According to GGA-PBEsol, the LaV6Sn6 (10-11) surface [P6/mmm] (film thickness 8.4 Å) has an average nearest-neighbor distance ⟨dNN⟩ of 2.613 angstrom, a vertical distance between the film's topmost and bottommost nuclei of 7.484 angstrom and a minimum interatomic distance of 2.358 angstrom.
According to GGA-PBEsol, a (110) slab of TaNi2Al (roughly 13 Å in thickness, outermost Ni sites occupied by Pt) has an average nearest-neighbor distance ⟨dNN⟩ of 2.533 angstrom, a thickness d from the bottommost to the topmost atom of 10.98 angstrom and a first-neighbor distance from a substitutional site to the film's host atoms of 2.549 angstrom.
At the HSE06+D3 level, a two-dimensional crystal of Hf3TiS6Se2 [Cm] (thickness 1 layer) shows an average nearest-neighbor distance ⟨dNN⟩ of 2.506 angstrom, a thickness d from the bottommost to the topmost atom of 3.261 angstrom, a cell length a of 3.602 angstrom and a lattice parameter b of 12.45 angstrom.
According to r2SCAN meta-GGA, the (110) surface of Sc2RuZn2 [I4/mmm] (6.8 Å film) has an average nearest-neighbor distance ⟨dNN⟩ of 2.671 angstrom, a vertical distance between the film's topmost and bottommost nuclei of 4.740 angstrom and a minimum interatomic distance of 2.607 angstrom.
At the GGA-PBEsol level, the (110) surface of TiMnFeAl [F-43m] (4.1 Å film) (remark: doubtful) shows an average nearest-neighbor distance ⟨dNN⟩ of 2.348 angstrom, a vertical distance between the film's topmost and bottommost nuclei of 2.500 angstrom and a minimum interatomic distance of 2.293 angstrom.
According to r2SCAN meta-GGA, the AgInSeTe (11-20) surface [R3m] (film thickness 8.9 Å) has an average nearest-neighbor distance ⟨dNN⟩ of 2.661 angstrom, a vertical distance between the film's topmost and bottommost nuclei of 8.221 angstrom and a minimum interatomic distance of 2.580 angstrom.
At the r2SCAN meta-GGA level, the In2Sn (001) surface [C2/m] (film thickness 13.0 Å) shows an average nearest-neighbor distance ⟨dNN⟩ of 3.097 angstrom, a vertical distance between the film's topmost and bottommost nuclei of 11.30 angstrom and a minimum interatomic distance of 3.055 angstrom.
At the r2SCAN meta-GGA level, the MgBeSe2 (11-20) surface [P3m1] (film thickness 5.8 Å) shows an average nearest-neighbor distance ⟨dNN⟩ of 2.268 angstrom, a vertical distance between the film's topmost and bottommost nuclei of 4.407 angstrom and a minimum interatomic distance of 2.145 angstrom.
At the r²SCAN+D3(BJ) level, a two-dimensional crystal of NbTe2 (niobium ditelluride) [P63/mmc] (2-layer stack) shows an average nearest-neighbor distance ⟨dNN⟩ of 2.796 angstrom, a thickness d from the bottommost to the topmost atom of 10.46 angstrom and an average layer-to-layer distance of 6.803 angstrom.
At the r2SCAN meta-GGA level, the BaPb3 (0001) surface [R-3m] (film thickness 5.7 Å) shows an average nearest-neighbor distance ⟨dNN⟩ of 3.329 angstrom, a vertical distance between the film's topmost and bottommost nuclei of 3.310 angstrom and a minimum interatomic distance of 3.196 angstrom.
At the r2SCAN meta-GGA level, the (11-20) surface of La2PdAgGe2 [P-6m2] (8.8 Å film) shows an average nearest-neighbor distance ⟨dNN⟩ of 2.698 angstrom, a vertical distance between the film's topmost and bottommost nuclei of 6.894 angstrom and a minimum interatomic distance of 2.518 angstrom.
According to r2SCAN meta-GGA, the MgCoGa2 (010) surface [P21/c] (film thickness 3.6 Å) has an average nearest-neighbor distance ⟨dNN⟩ of 2.381 angstrom, a vertical distance between the film's topmost and bottommost nuclei of 3.175 angstrom and a minimum interatomic distance of 2.277 angstrom.
At the r2SCAN meta-GGA level, the (110) facet of ZnTe (zinc telluride) (film thickness 8.6 Å) shows an average nearest-neighbor distance ⟨dNN⟩ of 2.598 angstrom, a vertical distance between the film's topmost and bottommost nuclei of 6.908 angstrom and a minimum interatomic distance of 2.589 angstrom.
At the HSE06 hybrid DFT level, the (100) surface of GaAl4As2Sb3 [I-4m2] (6.3 Å film) shows an average nearest-neighbor distance ⟨dNN⟩ of 2.557 angstrom, a vertical distance between the film's topmost and bottommost nuclei of 4.861 angstrom and a minimum interatomic distance of 2.451 angstrom.
According to r2SCAN meta-GGA, the Nb2WTiO8 (100) surface [Cmmm] (film thickness 10.2 Å) has an average nearest-neighbor distance ⟨dNN⟩ of 1.938 angstrom, a vertical distance between the film's topmost and bottommost nuclei of 9.351 angstrom and a minimum interatomic distance of 1.811 angstrom.
According to HSE06 hybrid DFT, the BaCuAs (110) surface [I41md] (film thickness 7.8 Å) has an average nearest-neighbor distance ⟨dNN⟩ of 2.663 angstrom, a vertical distance between the film's topmost and bottommost nuclei of 6.370 angstrom and a minimum interatomic distance of 2.357 angstrom.
At the HSE06 hybrid DFT level, the BaSnS3 (010) surface [Pnma] (film thickness 5.9 Å) shows an average nearest-neighbor distance ⟨dNN⟩ of 2.523 angstrom, a vertical distance between the film's topmost and bottommost nuclei of 6.363 angstrom and a minimum interatomic distance of 2.321 angstrom.
At the GGA-PBEsol level, a (100) slab of CoSn2 (cobalt distannide) (roughly 13 Å in thickness, outermost Sn sites occupied by Zr) shows an average nearest-neighbor distance ⟨dNN⟩ of 2.517 angstrom, a thickness d from the bottommost to the topmost atom of 11.36 angstrom and a first-neighbor distance from a substitutional site to the film's host atoms of 2.373 angstrom.
According to GGA-PBEsol, a (101) film of Fe2Co2Pd (about 11 Å thick (on the ordered crystal's own axes), with Ir for the outermost Co) has an average nearest-neighbor distance ⟨dNN⟩ of 2.416 angstrom, a thickness d from the bottommost to the topmost atom of 10.20 angstrom and a first-neighbor distance from a substitutional site to the film's host atoms of 2.410 angstrom.
At the HSE06 hybrid DFT level, the CdHgSSe (100) surface [Pmn21] (film thickness 6.3 Å) shows an average nearest-neighbor distance ⟨dNN⟩ of 2.515 angstrom, a vertical distance between the film's topmost and bottommost nuclei of 4.634 angstrom and a minimum interatomic distance of 2.451 angstrom.
At the rev-vdW-DF2 level, a sheet of alpha-TiCl3 [R-3] (2 layers) shows an average nearest-neighbor distance ⟨dNN⟩ of 2.413 angstrom, a thickness d from the bottommost to the topmost atom of 8.691 angstrom and an average layer-to-layer distance of 5.874 angstrom.
According to GGA-PBEsol, the CoPdSn2 (10-10) surface [P-3m1] (film thickness 13.6 Å) has an average nearest-neighbor distance ⟨dNN⟩ of 2.564 angstrom, a vertical distance between the film's topmost and bottommost nuclei of 12.04 angstrom and a minimum interatomic distance of 2.483 angstrom.
According to r2SCAN meta-GGA, the (100) surface of CoPt5 [Cmmm] (7.7 Å film) has an average nearest-neighbor distance ⟨dNN⟩ of 2.667 angstrom, a vertical distance between the film's topmost and bottommost nuclei of 5.716 angstrom and a minimum interatomic distance of 2.628 angstrom.
According to r2SCAN meta-GGA, the TaRhAl2 (110) surface [P4/mmm] (film thickness 8.3 Å) has an average nearest-neighbor distance ⟨dNN⟩ of 2.587 angstrom, a vertical distance between the film's topmost and bottommost nuclei of 6.290 angstrom and a minimum interatomic distance of 2.524 angstrom.